Computed values

Crystal & Space group & Functional & Computed direct band gap [eV] \\
\hline
Zn₄HgS₂Te₃ & Cm, no. 8 & SCAN0 & 2.319 \\